Simulation summary

| Crystal | System | Method | Indium–carbon distance for the bond that the reaction cleaves [Å] | Indium-carbon bond order from Mayer analysis for the bond that the reaction breaks | Hydrogen–chlorine distance for the bond that the reaction cleaves [Å] | Hydrogen-chlorine bond order from Mayer analysis for the bond that the reaction breaks | In-Cl bond distance (bond that forms during the reaction) [Å] | In-Cl MBO (bond formed on reaction) |
|---|---|---|---|---|---|---|---|---|
| product complex of the gas-phase protolysis InCp + HCl → InCl + CpH | multiplicity = 1 | ωB97X-D3(BJ) | 3.15 | 0.23 | 5.23 | 0.00 | 2.43 | 0.85 |